First-principles data

crystal & space group & functional & remark & result \\
\hline
Pt$_{4}$SiHf$_{3}$ & No. 6 & r2SCAN & - & atomic volume 17.8 Å^3/atom \\
HfMoO$_{5}$ & No. 6 & PET-MAD-S 1.6+D3(BJ) (machine-learned potential) & without LO-TO splitting & ω$_{max}$(Γ) 893 1/cm \\